Relaxed structures from a DFT study of these cases:
- N on O's site with added F near the interface of amorphous SiO2 on amorphous InGaZnO4
- N on O's site near the interface of amorphous SiO2 on amorphous InGaZnO4

They can include metastable forms and reference structures, such as a clean host or a free molecule. Learned potentials proposed many of the starting structures, and made any amorphous part.

A periodic cell (FGa20In20NO149Si35Zn20, charge +3, net moment 1 μB), relaxed in r2SCAN:
246
Lattice="11 0 0 0 11 0 0 0 26.3236" pbc="T T T"
O 6.915 4.533 0.039
Si 9.348 10.084 0.106
O 4.724 10.277 0.107
O 7.655 9.968 0.21
O 6.731 1.879 0.427
Zn 8.862 2.107 0.433
Zn 0.487 5.814 0.431
O 9.823 0.536 0.5
O 1.583 7.486 0.52
O 4.662 3.754 0.567
Ga 6.273 0.135 0.712
O 2.158 2.487 0.666
O 2.077 10.377 0.802
In 5.427 5.795 0.917
O 9.59 6.012 0.976
O 6.635 7.49 1.16
O 10.027 9.028 1.172
In 8.63 7.573 1.812
Ga 0.937 8.778 1.826
Zn 3.031 3.855 1.878
O 9.077 3.214 2.025
In 1.916 1.013 2.127
O 1.097 4.74 2.058
O 6.029 10.785 2.498
Ga 10.689 3.661 2.705
O 4.299 5.417 2.669
Zn 4.586 9.393 2.67
O 2.738 8.477 2.848
O 0.034 7.548 3.1
O 0.702 10.283 3.124
Zn 7.837 2.408 3.174
O 5.999 2.83 3.164
O 0.522 2.121 3.276
O 3.491 10.942 3.347
O 3.173 2.539 3.385
Zn 0.871 5.91 3.647
O 8.161 8.515 3.647
Zn 3.712 7.002 3.708
Ga 5.494 4.478 3.789
Zn 7.418 10.269 3.777
O 6.942 5.621 3.893
In 5.022 1.207 4.013
O 8.535 0.84 4.099
Ga 2.216 9.864 4.136
O 10.318 4.617 4.329
O 5.126 8.272 4.353
In 10.603 0.708 4.473
In 9.916 8.1 4.746
Zn 6.814 7.391 4.83
O 2.396 6.086 4.861
Ga 2.459 2.175 5.062
In 8.353 4.858 5.245
O 6.292 10.939 5.302
O 1.626 0.533 5.371
O 4.691 4.548 5.457
O 7.16 3.171 5.627
O 2.407 8.982 5.711
O 10.4 9.918 5.749
O 8.553 6.892 5.832
O 4.11 1.791 5.876
Zn 5.192 9.36 6.049
O 10.001 1.97 6.104
Zn 10.84 3.718 6.075
O 1.769 3.532 6.155
O 0.109 7.083 6.154
Ga 1.884 7.337 6.213
In 7.836 1.256 6.26
Ga 3.084 4.875 6.315
Ga 5.582 3.523 6.753
N 9.748 10.345 6.902
O 6.298 7.995 7.075
O 9.386 4.678 7.179
In 1.848 10.383 7.225
O 2.84 6.359 7.413
Ga 9.839 6.514 7.379
O 4.179 10.102 7.531
Ga 4.336 0.927 7.601
O 5.934 1.852 7.612
O 6.488 4.91 7.717
O 10.666 10.841 7.732
O 3.849 3.877 7.892
F 7.356 10.654 7.868
Zn 10.259 1.786 8.102
Ga 7.554 8.775 8.146
O 2.546 1.148 8.237
O 8.365 2.155 8.294
Zn 5.673 6.605 8.402
O 9.118 7.877 8.448
Ga 7.892 3.975 8.544
O 1.546 8.845 8.547
Ga 2.348 2.942 8.558
O 0.507 3.151 8.81
O 0.164 6.132 8.834
Ga 6.697 1.429 9.321
In 2.244 6.991 9.354
O 4.334 7.61 9.497
O 4.92 0.652 9.706
Ga 10.721 4.556 9.733
O 6.878 9.016 9.841
In 4.757 9.572 9.762
O 6.6 3.242 9.911
Zn 4.841 4.136 9.866
O 8.878 4.852 9.866
Zn 10.18 7.477 10.033
Zn 1.029 9.667 10.245
O 3.176 3.009 10.285
O 6.155 5.959 10.437
O 3.345 5.617 10.635
O 10.377 10.55 10.678
O 7.583 0.734 10.769
O 0.918 7.793 10.948
In 8.375 9.86 11.041
O 2.865 10.043 10.993
In 3.249 1.107 11.108
Ga 7.825 5.738 11.189
O 9.727 2.539 11.395
O 0.48 4.91 11.388
Ga 4.723 6.71 11.371
O 8.901 7.215 11.524
Zn 2.318 4.214 11.554
In 7.675 2.567 11.809
Ga 10.652 1.004 11.857
O 1.358 1.676 11.996
O 4.851 8.473 12.105
O 5.655 2.438 12.37
Zn 10.34 3.894 12.647
O 7.664 4.557 12.586
In 0.458 6.764 12.683
In 2.94 9.131 12.998
O 7.735 9.493 12.964
O 4.679 5.654 13.082
O 3.613 1.013 13.202
O 9.963 0.038 13.334
O 2.419 6.964 13.4
O 2.461 4.256 13.494
Zn 8.609 7.784 13.485
Si 5.14 1.474 13.607
O 10.463 8.373 13.616
Ga 5.914 9.131 13.573
O 5.993 0.085 13.671
O 10.155 5.546 13.713
O 1.388 10.169 13.802
Si 3.263 5.631 13.934
In 6.064 4.159 13.991
Zn 7.948 0.181 14.053
In 1.921 2.129 14.052
O 8.244 2.1 14.065
O 10.854 2.715 14.096
Si 10.844 9.876 14.113
O 6.776 7.61 14.307
O 4.262 9.164 14.641
O 5.183 2.484 14.84
Si 9.512 2.555 15.011
Si 9.795 5.462 15.31
O 3.538 5.682 15.512
O 9.146 4.019 15.61
O 6.462 5.269 15.599
O 8.731 6.662 15.581
Si 7.075 6.718 15.66
O 10.332 9.982 15.655
O 2.136 2.125 16.017
O 0.162 5.689 16.112
O 9.857 1.525 16.195
Si 4.146 9.75 16.185
O 5.469 10.65 16.325
O 2.82 10.617 16.432
O 7.954 10.842 16.423
Si 9.576 0.002 16.657
O 6.624 7.52 16.973
O 4.492 3.773 17.079
Si 3.683 5.146 17.055
Si 2.527 1.069 17.151
Si 6.595 0.235 17.301
O 4.232 8.569 17.258
O 6.4 1.829 17.455
O 2.18 4.979 17.642
Si 0.667 5.541 17.644
Si 5.308 7.559 17.926
O 3.854 1.457 18.012
Si 5.036 2.565 17.981
O 4.534 6.155 17.99
O 1.325 0.929 18.216
O 9.993 10.751 18.175
O 0.633 7.034 18.27
O 10.647 4.574 18.447
O 6.582 10.54 18.756
Si 10.969 0.735 19.047
O 10.112 2.096 19.223
O 5.858 8.085 19.36
O 5.403 3.127 19.456
O 2.651 8.12 19.624
Si 10.376 3.603 19.718
Si 1.193 7.42 19.728
Si 5.951 9.617 19.931
O 4.413 9.973 20.315
O 3.155 4.07 20.413
O 0.299 0.089 20.476
O 0.208 8.454 20.485
O 0.688 3.534 20.646
O 9.133 4.148 20.631
O 1.34 6.059 20.577
Si 4.727 3.894 20.69
O 5.305 5.398 20.897
Si 3.376 8.866 20.873
Si 1.794 4.601 21.076
Si 0.649 9.773 21.331
O 6.787 9.787 21.292
O 2.225 9.646 21.699
O 4.079 7.703 21.778
O 4.944 3.049 22.054
Si 5.038 6.444 22.098
Si 8.833 3.996 22.212
O 7.538 3.081 22.48
O 6.492 7.009 22.48
O 1.943 4.713 22.679
O 10.864 9.848 22.723
Si 6.787 10.404 22.805
O 6.101 0.866 22.857
O 10.174 3.428 22.917
O 8.928 8.07 22.863
Si 6.126 2.463 22.978
O 8.569 5.43 22.994
Si 7.893 6.9 23.224
O 8.363 10.641 23.152
O 4.39 5.593 23.355
Si 9.473 9.505 23.415
Si 2.951 5.032 23.882
O 6.091 9.439 23.884
O 5.83 2.901 24.522
Si 10.578 3.425 24.481
O 3.007 3.647 24.749
O 0.74 2.338 24.758
O 2.366 6.273 24.779
O 7.627 6.922 24.848
O 9.742 9.44 25.005
O 2.972 0.871 25.11
O 10.891 4.913 25.105
O 2.848 9.047 25.055
O 9.129 3.151 25.216
Si 2.248 2.336 25.365
In 8.723 5.237 25.602
In 6.207 8.431 25.61
Si 2.78 7.542 25.697
Si 3.143 10.432 25.877
Si 5.972 3.208 26.092
O 4.335 7.267 26.18

A periodic cell (FGa20In20NO149Si35Zn20, charge +2), relaxed in r2SCAN:
246
Lattice="11 0 0 0 11 0 0 0 26.3236" pbc="T T T"
O 6.927 4.57 0.027
Si 9.35 10.115 0.063
O 4.78 10.343 0.063
O 7.661 10.013 0.197
O 9.836 0.585 0.338
Zn 0.527 5.885 0.393
O 6.754 1.927 0.462
Zn 8.887 2.155 0.492
O 1.608 7.566 0.522
O 4.681 3.807 0.584
Ga 6.3 0.184 0.741
O 2.21 2.542 0.673
O 2.149 10.449 0.814
In 5.464 5.841 0.932
O 9.639 6.088 0.955
O 6.707 7.508 1.151
O 10.05 9.116 1.168
Ga 0.968 8.875 1.84
Zn 3.057 3.918 1.902
In 8.701 7.625 1.86
O 9.071 3.325 2.021
O 1.136 4.833 2.027
In 1.997 1.088 2.155
O 6.075 10.807 2.518
Ga 10.696 3.776 2.68
O 4.338 5.474 2.685
Zn 4.636 9.439 2.749
O 2.753 8.547 2.873
O 0.019 7.665 3.116
O 0.769 10.395 3.101
O 0.519 2.21 3.159
Zn 7.863 2.542 3.238
O 6.006 2.886 3.174
O 3.212 2.588 3.396
O 3.57 10.998 3.406
Zn 0.888 6.025 3.591
Zn 3.727 7.052 3.704
O 8.165 8.541 3.67
Ga 5.537 4.538 3.815
Zn 7.507 10.33 3.788
O 7.005 5.651 3.929
O 8.565 0.935 4.039
In 5.125 1.238 4.082
Ga 2.242 9.954 4.155
O 10.325 4.79 4.272
In 10.65 0.856 4.437
O 5.139 8.296 4.374
O 2.389 6.168 4.848
In 9.909 8.166 4.812
Zn 6.834 7.413 4.87
Ga 2.579 2.26 5.107
O 6.37 10.934 5.337
O 1.695 0.645 5.367
In 8.365 4.901 5.366
O 4.768 4.636 5.483
O 7.212 3.157 5.631
O 10.212 10.111 5.59
O 2.347 9.083 5.736
O 4.226 1.876 5.948
O 8.563 6.944 5.907
O 10.087 2.221 5.967
Zn 10.953 3.935 5.97
O 1.837 3.652 6.073
Zn 5.207 9.394 6.064
Ga 1.903 7.405 6.191
In 8.011 1.248 6.272
Ga 3.148 4.965 6.326
O 0.114 7.285 6.27
Ga 5.599 3.485 6.773
N 9.63 10.527 6.81
O 6.203 7.929 7.074
O 9.519 4.758 7.224
In 1.954 10.546 7.24
O 2.916 6.493 7.395
Ga 9.907 6.594 7.519
O 4.145 10.147 7.503
O 10.818 0.144 7.611
Ga 4.476 0.932 7.744
O 6.066 1.844 7.672
O 6.568 4.86 7.739
O 3.892 3.977 7.835
Zn 10.45 2.042 7.939
F 7.313 10.565 8.042
Ga 7.427 8.648 8.198
O 8.529 2.142 8.278
Zn 5.49 6.427 8.323
O 2.686 1.257 8.378
O 9.112 8.011 8.467
Ga 7.934 3.916 8.616
O 1.36 9.011 8.592
Zn 10.394 9.428 8.57
Ga 2.509 3.087 8.655
O 0.663 3.298 8.846
O 0.298 6.242 8.817
Ga 6.932 1.234 9.322
In 2.203 7.067 9.377
O 4.356 7.549 9.487
O 5.071 0.574 9.715
Ga 10.755 4.722 9.667
O 8.898 4.925 9.86
O 6.855 8.798 9.938
In 4.841 9.49 9.947
O 6.841 3.045 9.973
O 3.347 3.08 10.393
Zn 1.192 9.692 10.49
O 10.347 10.315 10.485
Zn 5.179 3.808 10.56
O 6.072 5.678 10.621
O 3.139 5.724 10.722
O 7.745 0.498 10.833
In 3.249 1.104 11.014
O 3.024 10.067 10.997
In 8.405 9.485 11.183
O 9.732 2.482 11.333
Ga 7.855 5.715 11.252
O 1.443 7.963 11.284
O 0.433 4.915 11.372
Ga 4.635 6.603 11.367
Ga 10.562 0.881 11.633
Zn 2.282 4.251 11.581
O 8.809 7.224 11.727
O 1.286 1.491 11.831
In 7.736 2.395 11.876
O 4.796 8.343 12.118
O 5.629 2.453 12.251
In 0.257 6.78 12.484
Zn 10.374 3.812 12.602
O 7.687 4.446 12.608
In 2.761 8.81 12.931
O 3.559 1.133 13.115
O 4.543 5.524 13.109
O 7.629 9.386 13.119
O 9.906 10.898 13.101
O 5.879 0.068 13.545
Si 5.091 1.494 13.517
O 2.373 4.075 13.513
O 2.21 6.765 13.548
O 10.418 8.323 13.646
Ga 5.782 9.059 13.604
O 10.179 5.46 13.686
Zn 8.527 7.699 13.666
O 1.361 10.142 13.73
In 1.815 1.946 13.969
In 6.057 4.195 13.985
Si 3.116 5.474 13.979
Si 10.806 9.853 14.014
Zn 7.822 0.081 14.057
O 8.215 1.956 14.054
O 10.797 2.598 14.066
O 6.581 7.545 14.443
O 4.117 9.119 14.587
O 5.261 2.466 14.764
Si 9.46 2.49 14.984
Si 9.765 5.392 15.249
O 9.072 3.964 15.529
O 3.481 5.529 15.543
O 8.67 6.598 15.491
O 10.273 10.06 15.545
O 6.429 5.169 15.685
Si 7.005 6.633 15.725
O 2.124 1.949 15.942
O 0.078 5.599 16.135
Si 4.076 9.641 16.149
O 9.765 1.536 16.239
O 5.398 10.567 16.252
O 7.888 10.785 16.379
O 2.745 10.454 16.511
Si 9.509 10.989 16.618
Si 2.469 0.951 17.133
O 4.414 3.663 17.118
Si 3.616 5.041 17.086
O 6.672 7.357 17.117
Si 6.515 0.145 17.249
O 4.266 8.437 17.186
O 6.321 1.731 17.452
O 2.11 4.893 17.676
Si 0.598 5.463 17.656
O 3.788 1.339 18.013
Si 4.962 2.454 18.006
O 4.473 6.057 18.017
Si 5.282 7.444 17.958
O 9.928 10.698 18.131
O 1.251 0.887 18.19
O 0.571 6.967 18.262
O 10.584 4.506 18.476
O 6.518 10.421 18.689
Si 10.905 0.668 19.023
O 10.064 2.03 19.256
O 5.766 8.012 19.401
O 5.34 3.007 19.484
O 2.598 8.091 19.579
Si 10.331 3.538 19.749
Si 1.155 7.361 19.707
Si 5.891 9.564 19.912
O 4.357 9.945 20.285
O 0.241 10.998 20.439
O 3.113 3.972 20.456
O 1.343 6.001 20.545
O 0.166 8.371 20.491
O 0.644 3.493 20.68
Si 4.691 3.818 20.709
O 9.088 4.083 20.656
Si 3.332 8.823 20.834
O 5.257 5.333 20.867
Si 1.763 4.554 21.096
Si 0.607 9.704 21.317
O 6.737 9.792 21.257
O 4.043 7.659 21.726
O 2.185 9.592 21.674
O 4.937 3.015 22.089
Si 5.017 6.41 22.05
Si 8.81 3.961 22.244
O 6.48 6.971 22.398
O 7.532 3.03 22.527
O 1.916 4.741 22.695
O 10.843 9.8 22.717
O 8.898 8.037 22.82
Si 6.766 10.375 22.786
O 6.077 0.833 22.898
O 10.165 3.422 22.944
Si 6.112 2.43 23.022
O 8.538 5.407 22.986
O 8.348 10.61 23.105
Si 7.854 6.877 23.195
O 4.382 5.596 23.33
Si 9.441 9.463 23.393
O 6.101 9.367 23.84
Si 2.941 5.074 23.885
Si 10.588 3.467 24.505
O 5.817 2.885 24.557
O 0.762 2.391 24.779
O 3.02 3.701 24.757
O 2.391 6.337 24.779
O 7.587 6.918 24.812
O 9.688 9.38 24.985
O 2.998 0.927 25.097
O 10.91 4.971 25.08
O 2.886 9.105 25.056
O 9.153 3.209 25.262
Si 2.272 2.386 25.378
In 8.736 5.29 25.619
In 6.237 8.471 25.63
Si 2.812 7.605 25.707
Si 3.191 10.495 25.874
Si 5.986 3.241 26.117
O 4.36 7.316 26.2

A periodic cell (FGa20In20NO149Si35Zn20, charge +2), relaxed in r2SCAN:
246
Lattice="11 0 0 0 11 0 0 0 26.3236" pbc="T T T"
O 6.905 4.508 0.051
Si 9.296 10.051 0.101
O 7.594 9.955 0.228
O 4.584 10.268 0.281
O 9.765 0.523 0.389
O 6.673 1.868 0.407
Zn 8.836 2.108 0.447
Zn 0.462 5.744 0.418
O 4.627 3.782 0.543
O 1.581 7.401 0.549
O 2.163 2.545 0.619
Ga 6.21 0.13 0.709
O 9.574 6.027 0.872
O 1.917 10.38 0.883
In 5.445 5.784 0.952
O 6.684 7.442 1.149
O 10.01 9.044 1.196
Zn 3.053 3.915 1.883
In 8.662 7.51 1.881
Ga 0.867 8.65 1.862
O 9.052 3.312 1.957
O 1.111 4.698 2.045
In 1.978 1.122 2.09
O 5.978 10.876 2.506
Zn 4.502 9.465 2.621
Ga 10.683 3.631 2.683
O 4.328 5.446 2.706
O 10.897 7.327 2.945
O 2.557 8.519 2.895
O 0.376 1.967 3.063
Zn 7.81 2.537 3.135
O 5.965 2.931 3.177
O 3.382 10.974 3.302
O 3.11 2.576 3.37
O 8.19 8.617 3.627
O 0.326 9.913 3.643
Zn 0.899 5.844 3.665
Zn 3.697 7.061 3.666
Zn 7.407 10.364 3.743
Ga 5.589 4.592 3.866
O 7.024 5.761 3.905
O 8.483 0.981 4.037
In 5.002 1.252 3.973
O 5.098 8.339 4.205
Ga 2.119 9.934 4.198
O 10.394 4.591 4.318
In 10.546 0.795 4.553
In 10.069 8.255 4.6
O 2.383 6.197 4.864
Zn 6.86 7.532 4.856
Ga 2.503 2.227 5.109
O 1.589 0.611 5.324
In 8.493 5.038 5.28
O 6.245 10.958 5.274
O 4.739 4.681 5.504
O 7.213 3.42 5.591
O 4.139 1.771 5.826
O 8.749 7.051 5.795
O 2.651 9.145 5.766
O 9.551 10.081 5.804
Zn 5.051 9.406 5.957
O 9.986 2.124 6.071
O 1.831 3.657 6.064
In 7.821 1.497 6.239
Zn 10.916 3.819 6.207
Ga 2.011 7.497 6.199
O 0.224 7.635 6.235
Ga 3.125 4.979 6.371
N 8.51 10.333 6.402
Ga 5.693 3.775 6.829
O 6.301 8.048 6.86
O 9.563 4.904 7.199
In 2.01 10.577 7.303
O 2.913 6.502 7.403
Ga 10.017 6.766 7.414
O 6.049 2.074 7.549
Ga 4.507 1.064 7.626
O 4.265 10.224 7.559
O 0.039 0.089 7.766
O 6.627 5.067 7.83
Ga 7.602 8.973 7.786
O 3.911 4.007 7.921
Zn 10.379 1.813 8.086
O 2.737 1.338 8.188
F 7.156 10.887 8.154
O 8.488 2.267 8.318
O 9.232 8.233 8.321
Zn 5.879 6.827 8.547
Ga 2.442 3.054 8.669
O 0.603 3.336 8.735
Ga 7.961 4.037 8.664
O 1.558 9.004 8.669
Zn 10.601 9.498 8.659
O 0.35 6.328 8.76
Ga 6.879 1.409 9.347
In 2.305 7.088 9.396
O 4.381 7.689 9.514
O 5.074 0.762 9.633
Ga 10.812 4.801 9.606
O 6.889 8.823 9.555
In 4.852 9.664 9.684
Zn 4.949 4.214 9.909
O 8.974 4.945 9.906
O 6.695 3.237 9.955
O 3.285 3.07 10.358
O 6.22 5.978 10.513
O 3.425 5.638 10.604
Zn 1.353 9.772 10.552
O 10.443 10.321 10.598
O 7.748 0.577 10.788
In 8.371 9.493 10.924
O 3.177 10.193 11.023
In 3.55 1.219 11.235
O 0.547 4.97 11.307
Ga 7.926 5.79 11.251
O 1.579 7.978 11.291
O 9.755 2.482 11.372
Ga 4.75 6.708 11.408
Zn 2.389 4.301 11.581
Ga 10.654 0.91 11.712
O 8.934 7.273 11.655
In 7.696 2.498 11.834
O 1.393 1.509 11.924
O 5.617 2.153 12.236
O 4.853 8.381 12.209
In 0.292 6.834 12.456
Zn 10.516 3.817 12.56
O 7.615 4.517 12.568
O 7.636 9.418 12.854
In 2.854 8.85 12.972
O 4.602 5.602 13.118
O 9.999 10.962 13.215
O 3.639 1.026 13.362
O 2.466 4.094 13.504
O 2.246 6.779 13.539
O 10.204 5.47 13.63
Zn 8.577 7.822 13.578
Zn 7.998 0.114 13.748
Si 5.195 1.436 13.661
O 10.459 8.34 13.661
Ga 5.846 9.121 13.655
O 6.011 0.032 13.824
O 1.419 10.117 13.787
In 1.867 1.958 14.033
O 8.257 2.011 13.974
In 6.087 4.282 14.012
Si 3.168 5.512 13.983
O 10.856 2.646 14.084
Si 10.867 9.852 14.083
O 6.784 7.724 14.506
O 4.167 9.116 14.663
O 5.39 2.544 14.786
Si 9.483 2.503 14.949
Si 9.818 5.397 15.21
O 9.092 3.981 15.493
O 3.532 5.552 15.547
O 8.773 6.616 15.533
O 10.297 10.018 15.6
O 6.455 5.313 15.671
Si 7.128 6.732 15.765
O 2.129 1.962 16.011
O 0.16 5.557 16.076
O 9.747 1.511 16.186
Si 4.092 9.639 16.22
O 5.39 10.572 16.392
O 7.91 10.731 16.521
O 2.755 10.455 16.579
Si 9.514 10.975 16.64
O 4.452 3.665 17.099
Si 3.675 5.057 17.088
Si 2.497 0.959 17.192
O 6.739 7.426 17.162
O 4.271 8.411 17.236
Si 6.549 0.139 17.339
O 6.366 1.737 17.491
Si 0.638 5.463 17.614
O 2.165 4.94 17.684
O 3.826 1.361 18.049
Si 5.003 2.468 18.007
O 4.562 6.038 18.029
Si 5.332 7.45 17.984
O 10.004 10.702 18.139
O 0.549 6.963 18.233
O 1.311 0.917 18.286
O 10.622 4.492 18.424
O 6.512 10.466 18.812
Si 10.93 0.68 19.051
O 10.059 2.031 19.24
O 5.774 8.011 19.446
O 5.363 3.05 19.478
O 2.556 8.081 19.588
Si 10.342 3.542 19.701
Si 1.102 7.368 19.688
Si 5.864 9.558 19.976
O 4.318 9.918 20.331
O 3.116 4.048 20.419
O 0.217 0.022 20.488
O 1.266 6.014 20.547
O 0.114 8.389 20.465
O 0.65 3.485 20.643
O 9.094 4.101 20.601
Si 4.685 3.843 20.689
O 5.29 5.338 20.887
Si 3.282 8.797 20.853
Si 1.743 4.571 21.062
Si 0.559 9.698 21.328
O 6.674 9.744 21.354
O 3.983 7.622 21.745
O 2.132 9.553 21.702
O 4.888 3.006 22.061
Si 4.986 6.399 22.064
Si 8.784 3.942 22.176
O 7.494 3.02 22.444
O 6.425 7.007 22.444
O 1.892 4.721 22.665
O 10.785 9.783 22.73
O 8.862 8.017 22.832
O 6.038 0.84 22.913
O 10.126 3.385 22.891
O 8.499 5.38 22.939
Si 6.702 10.369 22.857
Si 6.08 2.439 22.98
Si 7.826 6.846 23.177
O 8.285 10.579 23.189
O 4.363 5.549 23.33
Si 9.397 9.438 23.424
Si 2.924 4.997 23.858
O 5.989 9.437 23.96
O 5.806 2.925 24.51
Si 10.539 3.384 24.453
O 0.706 2.298 24.728
O 2.993 3.584 24.674
O 2.375 6.228 24.792
O 7.56 6.853 24.797
O 9.644 9.33 25.018
O 10.876 4.865 25.067
O 2.773 9.017 25.142
O 2.897 0.813 25.157
O 9.091 3.118 25.189
Si 2.213 2.312 25.333
In 8.693 5.202 25.564
In 6.238 8.367 25.63
Si 2.771 7.489 25.731
Si 3.029 10.398 25.973
Si 5.938 3.212 26.084
O 4.331 7.249 26.208

A periodic cell (FGa20In20NO149Si35Zn20, charge +2), relaxed in r2SCAN:
246
Lattice="11 0 0 0 11 0 0 0 26.3236" pbc="T T T"
Si 9.368 10.188 0.041
O 4.774 10.327 0.066
O 7.683 10.017 0.217
O 9.812 0.661 0.345
Zn 0.57 5.864 0.302
O 6.733 1.94 0.41
O 4.666 3.828 0.538
O 1.63 7.572 0.472
Zn 8.85 2.222 0.592
O 2.222 2.511 0.618
Ga 6.306 0.204 0.703
O 9.678 6.105 0.836
O 2.139 10.455 0.767
In 5.455 5.835 0.878
O 6.692 7.502 1.141
O 10.12 9.171 1.095
In 8.743 7.678 1.638
Zn 3.035 3.915 1.845
Ga 1.006 8.905 1.762
O 1.162 4.817 1.916
In 1.941 1.114 2.125
O 9.009 3.434 2.061
O 6.053 10.838 2.474
O 4.338 5.515 2.645
Zn 4.588 9.508 2.634
Ga 10.678 3.832 2.661
O 2.77 8.592 2.807
O 0.121 7.645 3.016
O 0.753 10.42 3.046
O 0.443 2.219 3.096
O 5.949 2.93 3.121
O 3.533 0.049 3.372
O 3.127 2.642 3.389
Zn 7.856 2.799 3.443
O 8.248 8.618 3.422
Zn 0.978 5.986 3.509
Zn 3.706 7.089 3.648
Zn 7.575 10.416 3.658
Ga 5.462 4.552 3.803
O 8.55 1.039 3.979
In 5.119 1.255 4.023
O 6.974 5.628 4.011
Ga 2.222 9.978 4.101
O 10.47 4.865 4.218
Zn 6.839 7.537 4.326
O 5.115 8.352 4.263
In 10.607 0.854 4.386
In 9.958 8.067 4.647
O 2.442 6.142 4.821
Ga 2.535 2.295 5.114
O 6.405 10.926 5.247
O 1.628 0.666 5.339
O 10.008 10.043 5.412
O 7.22 3.152 5.498
O 4.748 4.641 5.504
O 2.021 9.044 5.624
In 7.912 5.188 5.839
O 8.34 7.37 5.811
O 4.228 1.941 5.879
Zn 10.833 3.931 5.874
O 10.104 2.135 6.028
Zn 5.285 9.379 5.996
Ga 1.848 7.339 6.12
In 7.931 1.258 6.214
O 1.817 3.648 6.203
O 0.05 7.219 6.244
Ga 3.164 4.972 6.402
N 9.268 10.379 6.558
Ga 5.561 3.38 6.678
O 9.535 4.899 7.145
O 4.005 10.178 7.143
O 6.313 8.215 7.217
Ga 8.031 8.8 7.221
In 1.884 10.477 7.156
O 2.82 6.507 7.404
O 6.034 1.767 7.575
O 6.686 4.738 7.585
O 10.287 10.755 7.562
Ga 4.418 0.85 7.68
Ga 10.152 6.559 7.702
Zn 10.35 1.832 7.938
O 3.908 3.917 7.921
O 2.592 1.195 8.181
F 7.396 10.605 8.168
O 8.463 2.123 8.307
O 9.198 7.984 8.443
Ga 2.371 2.963 8.553
Ga 7.855 3.842 8.704
O 1.413 9.092 8.69
O 0.529 3.133 8.844
Zn 6.071 7.311 8.887
Zn 10.482 9.326 8.87
O 0.421 6.12 8.967
Ga 6.856 1.193 9.258
In 2.314 7.083 9.413
O 4.994 0.561 9.602
Ga 10.771 4.565 9.75
O 4.286 7.771 9.69
Zn 4.867 4.169 9.77
O 6.586 3.099 9.919
O 8.918 4.848 9.863
O 6.835 8.74 10.094
O 3.196 3.006 10.28
In 4.972 9.602 10.331
O 6.206 5.956 10.437
O 3.414 5.565 10.59
Zn 1.364 9.78 10.609
O 10.442 10.357 10.619
O 7.646 0.538 10.824
In 8.39 9.549 11.107
Ga 7.905 5.751 11.219
In 3.475 1.246 11.28
O 1.526 7.954 11.285
O 3.117 10.203 11.257
O 9.662 2.476 11.408
O 0.501 4.864 11.415
Ga 4.718 6.637 11.415
Zn 2.363 4.228 11.562
O 8.968 7.168 11.72
Ga 10.617 0.945 11.774
In 7.574 2.433 11.811
O 1.343 1.548 11.973
O 5.483 2.079 12.205
O 4.829 8.341 12.277
In 0.225 6.796 12.434
O 7.545 4.464 12.527
Zn 10.382 3.801 12.639
O 4.592 5.588 13.121
In 2.791 8.814 13.063
O 7.672 9.393 13.062
O 9.951 10.938 13.224
O 3.555 1.02 13.437
O 2.474 4.066 13.502
O 2.214 6.745 13.532
Zn 8.569 7.726 13.636
Si 5.119 1.402 13.668
O 10.149 5.464 13.682
O 10.448 8.316 13.681
Ga 5.834 9.063 13.735
O 1.377 10.112 13.834
O 5.934 10.992 13.787
Zn 7.927 0.096 13.98
O 8.212 1.998 14.018
In 6.077 4.273 14.037
Si 3.151 5.489 13.978
In 1.821 1.99 14.086
O 10.804 2.629 14.122
Si 10.825 9.834 14.1
O 6.702 7.574 14.487
O 4.137 9.067 14.718
O 5.403 2.514 14.768
Si 9.433 2.498 14.992
Si 9.792 5.388 15.263
O 9.061 3.975 15.547
O 3.527 5.539 15.54
O 8.742 6.609 15.58
O 10.268 10.01 15.624
O 6.466 5.225 15.739
Si 7.089 6.67 15.794
O 2.108 2 16.059
O 0.143 5.555 16.103
O 9.732 1.516 16.227
Si 4.059 9.645 16.255
O 5.361 10.588 16.364
O 7.88 10.758 16.431
O 2.73 10.476 16.596
Si 9.492 10.977 16.655
O 4.441 3.653 17.095
Si 3.66 5.043 17.085
Si 2.469 0.976 17.222
O 6.695 7.423 17.152
Si 6.528 0.143 17.305
O 4.255 8.45 17.302
O 6.343 1.733 17.496
Si 0.639 5.471 17.637
O 2.155 4.915 17.679
Si 4.985 2.47 18.026
O 4.536 6.038 18.021
Si 5.308 7.447 18.005
O 3.8 1.368 18.083
O 0.601 6.984 18.222
O 9.926 10.727 18.171
O 1.261 0.908 18.287
O 10.612 4.53 18.462
O 6.552 10.419 18.743
Si 10.882 0.707 19.067
O 10.035 2.071 19.258
O 5.367 3.071 19.481
O 5.796 7.99 19.456
O 2.618 8.068 19.595
Si 10.334 3.576 19.74
Si 1.151 7.382 19.682
Si 5.91 9.55 19.944
O 4.373 9.936 20.293
O 3.114 4.047 20.398
O 0.171 8.425 20.432
O 0.187 0.053 20.498
O 1.279 6.023 20.535
O 9.103 4.152 20.646
O 0.651 3.501 20.667
Si 4.683 3.866 20.693
Si 3.336 8.826 20.841
O 5.27 5.369 20.881
Si 1.757 4.585 21.064
Si 0.605 9.731 21.304
O 6.751 9.772 21.287
O 2.186 9.622 21.646
O 4.034 7.676 21.764
O 4.884 3.033 22.064
Si 5.019 6.431 22.073
Si 8.798 3.991 22.226
O 6.476 6.997 22.435
O 7.482 3.104 22.474
O 1.931 4.755 22.657
O 10.87 9.776 22.721
O 6.087 0.869 22.841
O 8.893 8.072 22.814
Si 6.789 10.416 22.783
O 10.12 3.383 22.926
Si 6.082 2.464 22.978
O 8.552 5.431 23.006
O 8.376 10.662 23.065
Si 7.863 6.909 23.208
O 4.391 5.594 23.341
Si 9.447 9.5 23.373
Si 2.941 5.064 23.862
O 6.131 9.443 23.871
O 5.786 2.898 24.515
Si 10.579 3.409 24.481
O 0.763 2.336 24.721
O 3.006 3.683 24.716
O 2.382 6.325 24.753
O 7.613 6.952 24.826
O 3.02 0.909 25.043
O 10.929 4.918 25.018
O 2.901 9.105 25.007
O 9.683 9.453 24.962
Si 2.271 2.357 25.326
O 9.161 3.168 25.273
In 8.748 5.253 25.55
In 6.229 8.482 25.622
Si 2.821 7.605 25.657
Si 3.192 10.489 25.837
Si 5.97 3.25 26.072
O 4.371 7.315 26.14
O 6.919 4.577 26.285
